{"compound": "monoclinic HfO2(001) between Ti3AlC(001) electrodes", "system": "Hf atom (bonded to 5 O at 1.95 to 2.43 Å; 4.1 Å from the defect's centre; 2.7 Å into the monoclinic HfO2(001) from the electrode's outer plane) at a Ti vacancy (in the electrode's outer plane) in a stack", "method": "LAK ΔSCF on r2SCAN geometries", "remark": "atoms' shifts narrowly missed their lab check; one small model of the interface; atoms move off their sites; the stack's own moments are left out; a final state screened by an electron from the metal, up to 1 eV under the poorly screened one; the oxide's binding energies are probably too high", "offset of the solid's Fermi-referenced Hf 4f binding energy from the vacuum-referenced Hf 4f ionization energy of gaseous HfF4 [eV]": -9.04}
{"compound": "wurtzite AlN", "space_group": "P63mc", "system": "Ga on Al's site next to a vacancy of N, net spin 0 μB at charge +3 and 1 μB at charge +2", "method": "r²SCAN", "offset ΔQ of the potential energy curve minima for charge states +3 and +2 [amu^½ Å]": 2.91, "largest shift in atomic position between the relaxed +3 and +2 charge states [angstrom]": 0.25}
{"compound": "the aqueous cleavage of the Si-O bond of Si(OH)3-OH by F⁻", "system": "no further explicit waters, etchant at 1 mol/L, associative path", "method": "PBE0-D3(BJ)/SMD//B3LYP-D4", "remark": "this method missed its lab check; with so few waters the separated reactants lie too high, so the etchant seems too reactive", "complexation free energy at 25 °C (reactant complex minus separated reactants) [kJ mol⁻¹]": -43.9, "G(TS1) − G(separated reactants) for Si–F formation at 25 °C [kJ mol⁻¹]": -20.5, "Gibbs free energy change for forming the intermediate adduct from the separated reactants at 25 °C [kJ mol⁻¹]": -43.2, "Gibbs free energy of TS2 (Si–O bond cleavage with H transfer) relative to the separated reactants at 25 °C [kJ mol⁻¹]": 15.1, "ΔG of the product complex vs. separated reactants (25 °C) [kJ mol⁻¹]": -42.3}
{"compound": "β-Si3N4(0001) surface with 6.0 NH2/nm² and 6.0 NH/nm²", "system": "reaction N-H* + YCp3 → N-Y(C5H5)2* + CpH (first ligand exchange), 1.50 nm² cell", "method": "transition-state theory on r2SCAN+rVV10", "remark": "this method missed its lab check on barriers", "common logarithm of the rate coefficient in s⁻¹ for reaction from the adsorbed state at T = 100 °C": -9.2, "common logarithm of the rate coefficient in s⁻¹ for reaction from the adsorbed state at T = 200 °C": -4.6, "common logarithm of the rate coefficient in s⁻¹ for reaction from the adsorbed state at T = 300 °C": -1.6, "common logarithm of the rate coefficient in s⁻¹ for reaction from the adsorbed state at T = 400 °C": 0.5}